Calculated properties

r2SCAN meta-GGA predicts that the recoil ejection of SiI from the surface of H-capped Si(111) (one H per first-layer Si) functionalized with 5.2 I per nm² by displacement of H (kick along the outward normal to the group SiI as a whole, which has 3 Si-Si bonds to the surface and whose Si lies 2.45 Å below the highest atom, 1.15 nm² cell at 0 K) (remark: Bader's method divides the host's own bonds unreliably) has a Bader charge on the kicked Si atom before the kick of 0.32 e and an average net atomic charge (Bader) per Si atom bonded to it before the recoil is applied of 0.06 e.

r2SCAN meta-GGA gives the recoil ejection of SiH from the surface of Si0.5Ge0.5(100)-2×1:H (one per dimer atom) + O (0.8 per nm²) (kick along the outward normal to the group SiH as a whole, which has 1 Si-Si, 1 Si-Ge and 1 Si-O bonds to the surface and whose Si lies 1.38 Å below the highest atom, 1.22 nm² cell at 0 K) (remark: Bader's method divides the host's own bonds unreliably) a Bader charge on the kicked Si atom before the kick of 1.55 e, an average net atomic charge (Bader) per Ge atom bonded to it before the recoil is applied of 0.07 e and an average net atomic charge (Bader) per Si atom bonded to it before the recoil is applied of 0.10 e.